amorphous InGaZnO4 (cooled at 270 K/ps), O atom (neighbours Ga at 1.86 Å (which has 4 O), In at 2.11 Å (3 O), In at 2.22 Å (5 O); 4.03 Å from the defect) at an O vacancy holding one H (charge 0; as H on metal; the missing O was bonded to 2 In and 1 Ga; nearest metals In at 2.0 Å, In at 2.1 Å, Ga at 2.2 Å, Ga at 3.4 Å and In at 3.5 Å) by DFT-r2SCAN (remark: not checked against measurements; a learned potential made the glass; the structure isn't a minimum in HSE06; this form is never the stable one in HSE06) -> Fermi contact coupling A_iso of ¹⁷O -31.7 MHz, ¹⁷O hyperfine principal value (smallest in magnitude) -22.5 MHz, ¹⁷O hyperfine principal value (intermediate in magnitude) -22.7 MHz, ¹⁷O hyperfine principal value (largest in magnitude) -49.9 MHz
indium gallium oxide (amorphous, 1 In per 2 Ga), O atom (neighbours Ga at 1.84 Å (which has 3 O), Ga at 1.85 Å (4 O), In at 2.21 Å (6 O); 2.74 Å from the defect) at an O vacancy (charge +1; the missing O was bonded to 1 In and 2 Ga; nearest metals Ga at 1.6 Å, In at 1.8 Å, Ga at 2.6 Å, Ga at 3.3 Å and In at 3.4 Å) by HSE06 on r2SCAN geometries (remark: not checked against measurements; a learned potential made the glass; this form is never the stable one in HSE06) -> Fermi contact coupling A_iso of ¹⁷O -33.9 MHz, ¹⁷O hyperfine principal value (smallest in magnitude) -22.4 MHz, ¹⁷O hyperfine principal value (intermediate in magnitude) -22.9 MHz, ¹⁷O hyperfine principal value (largest in magnitude) -56.5 MHz
indium gallium oxide (amorphous, 1 In per 5 Ga), O atom (neighbours Ga at 1.80 Å (which has 4 O), Ga at 1.95 Å (5 O), Ga at 2.12 Å (4 O); 2.65 Å from the defect) at an O vacancy holding one H (charge 0; as H on metal; the missing O was bonded to 1 In and 2 Ga; nearest metals Ga at 1.8 Å, Ga at 2.2 Å, In at 2.2 Å, Ga at 2.9 Å and Ga at 3.3 Å) by DFT-r2SCAN (remark: not checked against measurements; a learned potential made the glass; it may ionize in a larger cell; this form is never the stable one in HSE06) -> Fermi contact coupling A_iso of ¹⁷O -33.1 MHz, ¹⁷O hyperfine principal value (smallest in magnitude) -25.6 MHz, ¹⁷O hyperfine principal value (intermediate in magnitude) -25.7 MHz, ¹⁷O hyperfine principal value (largest in magnitude) -48.0 MHz
a-In–Ga–Zn–O with cation ratio In:Ga:Zn = 5:1:6, O atom (neighbours Zn at 1.99 Å (which has 4 O), Zn at 2.00 Å (5 O), Zn at 2.02 Å (5 O), In at 2.09 Å (2 O); 3.21 Å from the defect) at an O vacancy holding one H (charge 0; as H on metal; the missing O was bonded to 2 In and 2 Zn; nearest metals In at 1.6 Å, In at 2.1 Å, Zn at 2.3 Å, Zn at 3.1 Å and Zn at 3.5 Å) by LAK on r2SCAN geometries (remark: not checked against measurements; a learned potential made the glass; it may ionize in a larger cell; this form is never the stable one in HSE06) -> Fermi contact coupling A_iso of ¹⁷O -48.8 MHz, ¹⁷O hyperfine principal value (smallest in magnitude) -37.4 MHz, ¹⁷O hyperfine principal value (intermediate in magnitude) -37.7 MHz, ¹⁷O hyperfine principal value (largest in magnitude) -71.4 MHz
amorphous Ga2O3 (a-Ga2O3), O atom (neighbours Ga at 1.83 Å (which has 3 O), Ga at 1.89 Å (3 O), Ga at 2.01 Å (6 O); 2.16 Å from the defect) at an O vacancy with one H 2.9 Å away (charge 0; as H on metal; the missing O was bonded to 3 Ga; the metals nearest to the vacant site are Ga at 1.4 Å, Ga at 1.8 Å, Ga at 2.6 Å, Ga at 3.4 Å and Ga at 3.5 Å) by DFT-r2SCAN (remark: not checked against measurements; a learned potential made the glass; this form is never the stable one in HSE06) -> Fermi contact coupling A_iso of ¹⁷O -43.7 MHz, ¹⁷O hyperfine principal value (smallest in magnitude) -30.0 MHz, ¹⁷O hyperfine principal value (intermediate in magnitude) -30.3 MHz, ¹⁷O hyperfine principal value (largest in magnitude) -71.0 MHz
amorphous Ga-Zn oxide (Ga:Zn = 2:1), O atom (neighbours Ga at 1.93 Å (which has 4 O), Ga at 1.97 Å (5 O), Ga at 1.99 Å (3 O), Zn at 2.07 Å (4 O); 3.2 Å from the defect) at an O vacancy holding one H (charge 0; as H on metal; the missing O was bonded to 3 Ga; nearest metals Ga at 1.7 Å, Ga at 2.0 Å, Ga at 2.0 Å, Zn at 3.5 Å and Ga at 3.5 Å) by LAK on r2SCAN geometries (remark: not checked against measurements; a learned potential made the glass; this form is never the stable one in HSE06) -> Fermi contact coupling A_iso of ¹⁷O -58.1 MHz, ¹⁷O hyperfine principal value (smallest in magnitude) -51.2 MHz, ¹⁷O hyperfine principal value (intermediate in magnitude) -51.3 MHz, ¹⁷O hyperfine principal value (largest in magnitude) -71.9 MHz
gallium zinc oxide (amorphous, 1 Ga per 5 Zn), O atom (neighbours Ga at 1.82 Å (which has 3 O), Ga at 1.86 Å (4 O), Zn at 1.96 Å (4 O); 3.21 Å from the defect) at an O vacancy holding one H (charge 0; as H on metal; the missing O was bonded to 1 Ga and 2 Zn; nearest metals Zn at 1.8 Å, Zn at 2.1 Å, Zn at 2.7 Å, Ga at 2.7 Å and Zn at 2.8 Å) by LAK on r2SCAN geometries (remark: not checked against measurements; a learned potential made the glass; this form is never the stable one in HSE06) -> Fermi contact coupling A_iso of ¹⁷O -57.4 MHz, ¹⁷O hyperfine principal value (smallest in magnitude) -42.7 MHz, ¹⁷O hyperfine principal value (intermediate in magnitude) -43.0 MHz, ¹⁷O hyperfine principal value (largest in magnitude) -86.6 MHz
amorphous Ga-Zn oxide (Ga:Zn = 5:1), O atom (neighbours Ga at 1.81 Å (which has 4 O), Zn at 1.90 Å (4 O), Zn at 1.97 Å (5 O); 2.46 Å from the defect) at an O vacancy with two H 3.8 and 4.0 Å away (charge +1; as unbonded H and H on metal; the missing O was bonded to 3 Ga; the metals nearest to the vacant site are Ga at 1.7 Å, Ga at 2.1 Å, Ga at 2.5 Å, Ga at 3.0 Å and Ga at 3.4 Å) by HSE06 on r2SCAN geometries (remark: a learned potential made the glass; this form is never the stable one in HSE06) -> Fermi contact coupling A_iso of ¹⁷O -18.9 MHz, ¹⁷O hyperfine principal value (smallest in magnitude) -9.5 MHz, ¹⁷O hyperfine principal value (intermediate in magnitude) -9.5 MHz, ¹⁷O hyperfine principal value (largest in magnitude) -37.8 MHz
a-In–Ga–Zn–O with cation ratio In:Ga:Zn = 4:2:3, O atom (neighbours Zn at 1.98 Å (which has 4 O), Zn at 2.03 Å (4 O), In at 2.10 Å (3 O), In at 2.17 Å (4 O); 2.88 Å from the defect) at an O vacancy holding one H (charge 0; as H on metal; the missing O was bonded to 2 In and 1 Zn; nearest metals Zn at 1.8 Å, In at 1.8 Å, In at 3.3 Å, Ga at 3.5 Å and In at 3.5 Å) by HSE06 on r2SCAN geometries (remark: not checked against measurements; a learned potential made the glass; it may ionize in a larger cell; this form is never the stable one in HSE06) -> Fermi contact coupling A_iso of ¹⁷O -79.0 MHz, ¹⁷O hyperfine principal value (smallest in magnitude) -65.0 MHz, ¹⁷O hyperfine principal value (intermediate in magnitude) -65.0 MHz, ¹⁷O hyperfine principal value (largest in magnitude) -105 MHz
indium zinc oxide (amorphous, 2 In per 1 Zn), O atom (neighbours In at 2.14 Å (which has 5 O), In at 2.23 Å (6 O), In at 2.30 Å (6 O), In at 2.33 Å (4 O); 2.84 Å from the defect) at an O vacancy with one H 3.3 Å away (charge 0; as H on metal; the missing O was bonded to 1 In and 2 Zn; the metals nearest to the vacant site are In at 2.0 Å, In at 2.0 Å, In at 2.6 Å, In at 2.7 Å and In at 3.8 Å) by DFT-r2SCAN (remark: not checked against measurements; a learned potential made the glass; it may ionize in a larger cell; this form is never the stable one in HSE06) -> Fermi contact coupling A_iso of ¹⁷O -51.7 MHz, ¹⁷O hyperfine principal value (smallest in magnitude) -42.6 MHz, ¹⁷O hyperfine principal value (intermediate in magnitude) -42.9 MHz, ¹⁷O hyperfine principal value (largest in magnitude) -69.6 MHz
a-In–Ga–Zn–O with cation ratio In:Ga:Zn = 2:1:1, O atom (neighbours Zn at 1.94 Å (which has 4 O), In at 2.06 Å (2 O), In at 2.10 Å (6 O); 3.34 Å from the defect) at an O vacancy holding one H (charge 0; as H on metal; the missing O was bonded to 1 In, 1 Ga and 1 Zn; nearest metals Ga at 1.7 Å, Zn at 1.9 Å, In at 2.5 Å, In at 3.7 Å and In at 3.9 Å) by LAK on r2SCAN geometries (remark: not checked against measurements; a learned potential made the glass; it may ionize in a larger cell; this form is never the stable one in HSE06) -> Fermi contact coupling A_iso of ¹⁷O -55.2 MHz, ¹⁷O hyperfine principal value (smallest in magnitude) -43.9 MHz, ¹⁷O hyperfine principal value (intermediate in magnitude) -44.2 MHz, ¹⁷O hyperfine principal value (largest in magnitude) -77.5 MHz
gallium zinc oxide (amorphous, 1 Ga per 2 Zn), O atom (neighbours Ga at 1.82 Å (which has 3 O), Zn at 1.92 Å (4 O), Zn at 1.96 Å (4 O); 3.38 Å from the defect) at an O vacancy holding one H (charge 0; as H on metal; the missing O was bonded to 1 Ga and 2 Zn; nearest metals Zn at 1.7 Å, Ga at 1.9 Å, Zn at 2.3 Å, Zn at 3.2 Å and Zn at 3.4 Å) by HSE06 on r2SCAN geometries (remark: not checked against measurements; a learned potential made the glass; it may ionize in a larger cell; this form is never the stable one in HSE06) -> Fermi contact coupling A_iso of ¹⁷O -53.1 MHz, ¹⁷O hyperfine principal value (smallest in magnitude) -39.7 MHz, ¹⁷O hyperfine principal value (intermediate in magnitude) -40.7 MHz, ¹⁷O hyperfine principal value (largest in magnitude) -78.9 MHz